Simulation summary

[r2SCAN+rVV10] amorphous HfO2 film surface with an areal OH density of 6.7/nm², reaction HfCl4 → HfCl3* + Cl* at a full inhibitor layer of aniline (bound by aniline + OH* → C6H6N* + H2O; 4.2 per nm²), 1.19 nm² cell (remark: an unconfirmed saddle; one patch of a glass that a learned potential made; other bonds change too): Bader charge of the reacting O atom at the transition state = -1.40 e, Bader charge of the reacting Cl atom at the transition state = -0.70 e
[r2SCAN+rVV10] amorphous SiO2 film surface with an areal OH density of 4.1/nm², reaction [C5H13O2Si]* + Ru(chd)(CO)3 → [C5H13O2Si]Ru(chd)(CO)2* + CO (Ru(chd)(CO)3 = tricarbonyl(1,3-cyclohexadiene)ruthenium) at a full inhibitor layer of trimethoxy(propyl)silane (bound by Si(nPr)(OMe)3 + H* → SiC5H13O2* + CH4O; 2.8 per nm²), 1.45 nm² cell (remark: an unconfirmed saddle; one patch of a glass that a learned potential made; the slab has a lower form): Bader charge of the reacting O atom at the transition state = -1.42 e, Bader charge of the reacting Ru atom at the transition state = 0.79 e, Bader charge of the reacting C atom at the transition state = 1.16 e